Simulation summary

1. CuAu-ordered InGaP2 [P-4m2]: GFN1-xTB (tight binding) energy relative to the composition-weighted average of InP and GaP in their F-43m forms -126 meV atom⁻¹
2. ordered In0.75Ga0.25P [P-43m]: LDA (remark: doubtful: it includes the strain energy of another functional's geometry) energy relative to the composition-weighted average of InP and GaP in their F-43m forms 16.59 meV atom⁻¹
3. luzonite-type In0.25Ga0.75P: LDA (remark: doubtful: it includes the strain energy of another functional's geometry) energy relative to the composition-weighted average of InP and GaP in their F-43m forms 22.00 meV atom⁻¹